Formula  Case  Method  Remark  Infrared intensity (per cell, field normal to the surface) [km/mol]
otherwise H-covered Si(110)  band of the antisymmetric deformation of GeH3 bonded to Ge (2 modes per cell) at the reacting site before the step GeH3* → GeH* + H2(g) (at two bonded surface atoms (Ge-GeH3 and Ge-H)), 1.3 nm² cell  rev-vdW-DF2  not checked against measurements  1.8
amorphous SiO2 with a surface OH density of 4.1 nm⁻²  band of the Si-O stretch of OH bonded to Si (mixed with the motion of the slab's own bonds; the lower in wavenumber of 2 such; one mode per cell) at the reacting site after the step O-H* + SiMe2(NMe2)2 → O-SiMe(NMe2)2* + CH4, 1.5 nm² supercell  rev-vdW-DF2  not checked against measurements; one small patch, and a learned potential made the glass; the product may have lower forms  4.7
fluorinated monoclinic HfO2(-111), with 18.3 F per nm²  band of the Hf-F stretch of F bonded to two Hf (mixed with the antisymmetric Hf-F stretch of F bonded to three Hf; skeletal bend at Hf bonded to five F and three O; 6 modes per cell), 1.3 nm² cell  rev-vdW-DF2  not checked against measurements; less sure, as it couples to atoms that were held  47